DFT results

* Rb$_{2}$CuBr$_{3}$Cl [Immm, orthorhombic]: r²SCAN+rVV10 site-resolved magnetic moment (Cu) 0.46 μB, site-resolved magnetic moment (Cl) 0.08 μB
* Zr2AuAl2 [P4/mbm]: r2SCAN average interband dielectric loss factor ε″ over the 800–2500 nm band 26
* Sr$_{3}$MgCu$_{3}$ [Cmcm, orthorhombic]: r2SCAN average volume per atom 27 Å3/atom
* ZnNiMoO(PO$_{4}$)$_{2}$ [Pnma, orthorhombic]: r²SCAN+U formation enthalpy -2.1 eV per atom
* Li$_{4}$NiPd$_{3}$O$_{8}$ [C2/m, monoclinic]: r²SCAN+U ΔE$_{hull}$ 78 meV/atom, mass density 5.69 g cm⁻³
* In(NO$_{3}$)$_{3}$ (indium nitrate) [Cc, monoclinic]: r²SCAN shifted to the HSE06 gap absorption threshold for vertical transitions at α = 1 μm⁻¹ 5.45 eV, calculated absorption edge offset above E$_{g}$ 0.15 eV, absorption threshold for vertical transitions at α = 10 μm⁻¹ 6.49 eV, direct-transition absorption coefficient α(589 nm) 0.00 per μm, ideal PCE at 0.5 μm absorber thickness (direct transitions only) 0.0 %
* FeNi$_{2}$Al$_{3}$ [P4/mmm, tetragonal]: r2SCAN imaginary part of the dielectric constant due to interband transitions at 3 eV 7.8, imaginary part of the dielectric constant due to interband transitions at 5 eV 9.0
* AgHg2GaTe4 [I-42m]: r²SCAN+rVV10 zz component of the Ag electric-field-gradient tensor in its principal axis system 3.72 ×10²¹ V/m², quadrupole asymmetry parameter for silver 0.00, zz component of the Ga electric-field-gradient tensor in its principal axis system 0.39 ×10²¹ V/m², quadrupole asymmetry parameter for gallium 0.00, magnitude of the Ga quadrupole coupling constant 1.60 MHz, highest zero-field quadrupole resonance frequency of the Ga nuclei 0.800 MHz
* C$_{26}$H$_{30}$O$_{10}$ [P$\bar{1}$, triclinic]: r²SCAN+rVV10 effective mass of holes in the a direction 2.5 m_0, hole effective mass at 2° from [01$\bar{1}$] 37 m_0
* Li2TlPSe4 [I-42m]: r²SCAN+rVV10 ΔE$_{hull}$ 6 meV/atom, atomization energy per atom 3.23 eV per atom, mass density 4.85 g cm⁻³, energy of formation including the spin-orbit interaction -0.716 eV per atom
* CsCe(CO$_{3}$)$_{2}$ [C2/c, monoclinic]: HSE06 calculated smallest direct gap 4.44 eV
* BaY(BO$_{3}$)$_{2}$ [R$\bar{3}$, rhombohedral]: r2SCAN magnitude of the O quadrupole coupling constant 1.57 MHz, highest zero-field quadrupole resonance frequency of the O nuclei 0.418 MHz
* C$_{30}$H$_{18}$N$_{6}$ [P$\bar{1}$, triclinic]: r²SCAN+rVV10 minimum carbon–hydrogen bond distance d$_{min}$ 1.08 Å, minimum carbon–nitrogen bond distance d$_{min}$ 1.15 Å, shortest C–C bond length 1.37 Å
* K3Sc3MoO8 [C2/m]: HSE06 calculated smallest direct gap 1.80 eV
* CsCaP$_{3}$O$_{9}$ [Pnma, orthorhombic]: r2SCAN zz component of the Cs electric-field-gradient tensor in its principal axis system -5.66 ×10²¹ V/m², quadrupole asymmetry parameter for cesium 0.91, magnitude of the Cs quadrupole coupling constant 0.469 MHz, highest zero-field quadrupole resonance frequency of the Cs nuclei 0.092 MHz, zz component of the Ca electric-field-gradient tensor in its principal axis system -0.37 ×10²¹ V/m², quadrupole asymmetry parameter for calcium 0.12
* Ca$_{2}$CdP$_{2}$ [Cmc2$_{1}$, orthorhombic]: r2SCAN mean net atomic charge of Ca from Bader analysis 1.44 e, mean net atomic charge of Cd from Bader analysis 0.34 e, mean net atomic charge of P from Bader analysis -1.61 e
* Fr$_{2}$TlYF$_{6}$ [Fm$\bar{3}$m, cubic]: r²SCAN shifted to the HSE06 gap absorption threshold for vertical transitions at α = 10 μm⁻¹ 6.25 eV, direct-transition absorption coefficient α(589 nm) 0.00 per μm, ideal PCE at 0.5 μm absorber thickness (direct transitions only) 0.0 %
* ZrAg$_{3}$ [Pmmn, orthorhombic]: r2SCAN worst-axis resistivity scaling figure of merit ρ$_{0}$ × λ 19.6 ×10⁻¹⁶ Ω m²
* Cu$_{2}$PdTe$_{6}$ [P$\bar{3}$1m, trigonal]: r²SCAN+rVV10 average Bader volume of Cu 13.6 Å^3, average Bader volume of Pd 18.0 Å^3, average Bader volume of Te 28.0 Å^3
* Na$_{3}$Sr$_{3}$Sb$_{2}$As [P$\bar{6}$2m, hexagonal]: r²SCAN+rVV10 CBM effective mass 0.32 m_0
* patronite vanadium tetrasulfide [C2/c, monoclinic]: r²SCAN+rVV10 single-crystal elastic constant C11 78.5 GPa, single-crystal elastic constant C12 8.9 GPa, single-crystal elastic constant C13 27.9 GPa, single-crystal elastic constant C22 30.0 GPa, single-crystal elastic constant C23 8.4 GPa, single-crystal elastic constant C33 36.9 GPa
* C14 TiCr2 [P63/mmc]: r2SCAN absorption cross section per unit volume of a small sphere in water from 400 to 700 nm 9.1 μm²/μm³, absorption cross section per unit volume of a small sphere in water from 700 to 1350 nm 2.7 μm²/μm³
* Ba$_{2}$Ag$_{4}$Zn$_{3}$Al [P$\bar{4}$m2, tetragonal]: r2SCAN worst-axis resistivity scaling figure of merit ρ$_{0}$ × λ 27.2 ×10⁻¹⁶ Ω m²
* C8H8O3 [Cc]: r²SCAN+rVV10 minimum hydrogen–oxygen bond distance d$_{min}$ 0.98 Å, minimum carbon–hydrogen bond distance d$_{min}$ 1.08 Å, minimum carbon–oxygen bond distance d$_{min}$ 1.23 Å, shortest C–C bond length 1.38 Å
* ScAsO$_{3}$ [C2/c, monoclinic]: r2SCAN ΔE$_{hull}$ 34 meV/atom, atomization energy per atom 5.61 eV per atom, mass density 4.08 g cm⁻³
* Sr$_{2}$IrBiN [P4/mmm, tetragonal]: r²SCAN+rVV10 single-crystal elastic constant C11 88.2 GPa, single-crystal elastic constant C12 23.4 GPa, single-crystal elastic constant C13 42.9 GPa, single-crystal elastic constant C33 357 GPa, single-crystal elastic constant C44 23.1 GPa, single-crystal elastic constant C66 7.2 GPa
* K$_{2}$ThTe$_{3}$O$_{12}$ [Pnma, orthorhombic]: r2SCAN average Bader volume of K 20.4 Å^3, average Bader volume of Th 16.7 Å^3, average Bader volume of Te 8.6 Å^3, average Bader volume of O 14.9 Å^3
* Tl$_{2}$Cr$_{2}$AsS$_{6}$ [C2/m, monoclinic]: r2SCAN AFM–PM transition temperature T$_{N}$ 573 K, T$_{MF}$ 1080 K, paramagnetic Curie temperature θ$_{p}$ 1070 K, energy width of the spin-wave spectrum 343 meV
* Cs$_{3}$Bi(PO$_{4}$)$_{2}$ [P$\bar{3}$m1, trigonal]: r2SCAN calculated energy band gap 4.2 eV
* ScTiW$_{2}$C$_{3}$ [Cm, monoclinic]: r2SCAN single-crystal elastic constant C11 323 GPa, single-crystal elastic constant C12 127 GPa, single-crystal elastic constant C13 175 GPa, single-crystal elastic constant C22 379 GPa, single-crystal elastic constant C23 83.3 GPa, single-crystal elastic constant C33 502 GPa
* Tl$_{4}$PuO$_{5}$ [I4/m, tetragonal]: r2SCAN formation enthalpy -1.5 eV per atom
* CsZnCrCl$_{6}$ [P312, trigonal]: r²SCAN+U+rVV10 mean net atomic charge of Cs from Bader analysis 0.90 e, mean net atomic charge of Zn from Bader analysis 1.23 e, mean net atomic charge of Cr from Bader analysis 1.67 e, mean net atomic charge of Cl from Bader analysis -0.63 e